Computed values

Formula, Space group, Functional, Coefficient of direct absorption for 589 nm light [per μm], Ideal solar conversion efficiency of a 0.5 micron thick PV cell without phonon-assisted absorption [%]
ZrNiIrAl, "F-43m, #216", r2SCAN shifted to the HSE06 gap, 100, 26.3
Sr2AgSb, "Fm-3m, #225", r2SCAN+rVV10 shifted to the HSE06 gap, 27, 4.1